Calculated properties

crystal  symmetry  system  method  remark  energy relative to the FM-initialized state [meV per Mn atom]
LaMnSiN  P4/nmm, No. 129  ↑↓↑↓ spin stacking of (001) planes  HSE06 hybrid DFT  doubtful: it includes the strain energy of another functional's geometry  2.86
MnO4  P2/m  no spin  r2SCAN+D3(BJ)  doubtful: it includes the strain energy of another functional's geometry  988.4
Cd4MnS4Se  I-4, No. 82  ↑↓↑↓ spin stacking of (110) planes  N12  doubtful: it includes the strain energy of another functional's geometry  -7.97
Sc4Mn4PbSi3  I4mm  spins alternating (110) planes  rMS-RPBEl  doubtful: it includes the strain energy of another functional's geometry  329.3
thortveitite-type manganese pyroarsenate  -  ISPIN = 1  rSCAN  doubtful: it includes the strain energy of another functional's geometry  2556
Mn3Pd7  C2/m, No. 12  ↑↓↑↓ spin stacking of (010) planes  r2SCAN meta-GGA  doubtful: it includes the strain energy of another functional's geometry  -38.33
Mg2MnIBr5  Cm, No. 8  ↑↓↑↓ spin stacking of (110) planes  r2SCAN meta-GGA  doubtful: it includes the strain energy of another functional's geometry  -1.23
Ba2MnZn2As2O2  I4/mmm, No. 139  ISPIN = 1  N12  doubtful: it includes the strain energy of another functional's geometry  999.6
Mn2Pd4SiGe  Amm2, No. 38  ISPIN = 1  r2SCAN meta-GGA  doubtful: it includes the strain energy of another functional's geometry  2152
MnGeSe4  P2/m, No. 10  ISPIN = 1  DFT-LDA  doubtful: it includes the strain energy of another functional's geometry  333.3
Mn2B3  Cmcm, No. 63  ↑↓↑↓ spin stacking of (001) planes  HSE06 hybrid DFT  doubtful: it includes the strain energy of another functional's geometry  155.7
Mn3ZnC2  P63/mmc  no spin  AM05  doubtful: it includes the strain energy of another functional's geometry  142.7
MnPtS2  R-3m  spins alternating (11-20) planes  mBEEF  doubtful: it includes the strain energy of another functional's geometry  188.1
Ba2MnB2O6  C2/m, No. 12  ↑↓↑↓ spin stacking of (001) planes  vdW-DF-cx  doubtful: it includes the strain energy of another functional's geometry  -3.41
Li2GaMnSe4  P2/m  spins alternating (001) planes  DFT-LDA  doubtful: it includes the strain energy of another functional's geometry  32.37
Hf6MnAsP  P-6, No. 174  ISPIN = 1  r2SCAN meta-GGA  doubtful: it includes the strain energy of another functional's geometry  216.0
Y3MnAl3SiGe  P-6, No. 174  ↑↓↑↓ spin stacking of (10-11) planes  HSE06 hybrid DFT  doubtful: it includes the strain energy of another functional's geometry  -263.6
Cd4MnPd5  P4/mmm  spins alternating (001) planes  r2SCAN meta-GGA  doubtful: it includes the strain energy of another functional's geometry  32.42
MnGaSn  I4/mmm, No. 139  ↑↓↑↓ spin stacking of (110) planes  optB86b-vdW  doubtful: it includes the strain energy of another functional's geometry  48.06
hexagonal rubidium hexafluoromanganate(IV)  -  ISPIN = 1  DFT (PBEsol)  -  1963